We ran r2SCAN on Ag2NiZr (space group P4/nmm) and found that its magnetization M is 0.0 Bohr magnetons per atom. We ran r2SCAN on PtNi2Fe4 (space group P4/mmm) and found that its magnetization M is 1.9 Bohr magnetons per atom. When InRuO4 (space group I41md) is calculated with r2SCAN, the magnetization M is 0.0 Bohr magnetons per atom. We ran r2SCAN on InCuCo2MnSi (space group P4/nmm) (remark: the magnetic order is undecided) and found that its magnetization M is 1.0 Bohr magnetons per atom.